Calculated properties

1. reaction chd* → cyclo[CH₂CHCHCHCHCH]* + H* on Ru(0001) precovered with 5.9 Cl per nm², 1.02 nm² cell, chd: 1,3-cyclohexadiene: rev-vdW-DF2 (remark: this method missed its lab check on clean surfaces' barriers; any barrier to entering the layer is left out) saddle-point energy with respect to the gaseous reactant -0.99 eV